With PBEsol+U, we obtain for lithium-site iron (Fe_Li) in cubic lithium oxide (Fm-3m) (1 out of 32) a total spin moment ms of the cell of 3 μ_B and a maximum local spin moment of 2.747 μ_B.

With vdW-DF2, we obtain for Ir substituting for Zn in zinc-blende ZnS (F-43m) (1 in 16) a total spin moment ms of the cell of 3 μ_B and a maximum local spin moment of 1.740 μ_B.